First-principles data

Ta2W2Ag intermetallic (No. 139) by vdW-DF2 (remark: doubtful: it relaxed to a cell whose proportions differ from the given one's by over 8%; without LO-TO splitting) => highest zone-center phonon frequency 193 cm-1
Na6OTe2 (P-3m1) by SevenNet-l3i5 (machine-learned potential) (remark: without LO-TO splitting) => highest zone-center phonon frequency 370 cm-1
PdAu2InSb (P3m1), on the lattice of PdNi2InSb by MACE-MPA-0 (machine-learned potential) (remark: without LO-TO splitting) => highest zone-center phonon frequency 250 cm-1
indium gallium phosphide InGa4P5 (No. 44) by PET-OMat-S (machine-learned potential) (remark: without LO-TO splitting) => highest zone-center phonon frequency 366 cm-1
Sr5OSe4 (No. 139), at 1 GPa by DFT (PBEsol) (remark: without LO-TO splitting) => highest zone-center phonon frequency 329 cm-1
Zn2Mg2S3Te (No. 38), at 2 GPa by DFT (PBEsol) (remark: without LO-TO splitting) => highest zone-center phonon frequency 402 cm-1
titanium vanadium tantalum silicide TiV2TaSi4 (No. 25) by DFT (PBEsol) (remark: without LO-TO splitting) => highest zone-center phonon frequency 444 cm-1
Ca2NiPt3 intermetallic (No. 166) by DFT (PBEsol) (remark: without LO-TO splitting) => highest zone-center phonon frequency 254 cm-1
ZrNiCu intermetallic (No. 107), constrained to the TiNiCu lattice by MACE-MPA-0 (machine-learned potential) (remark: without LO-TO splitting) => highest zone-center phonon frequency 268 cm-1
SnCdLi2Te3Se (No. 8) by DFT (r2SCAN) (remark: without LO-TO splitting) => highest zone-center phonon frequency 346 cm-1
TiRh2Zn intermetallic (No. 123) by PET-MAD-S 1.6 (machine-learned potential) (remark: without LO-TO splitting) => highest zone-center phonon frequency 280 cm-1
CdCu2GeS2Se2 (No. 42) by DFT (PBEsol) (remark: without LO-TO splitting) => highest zone-center phonon frequency 334 cm-1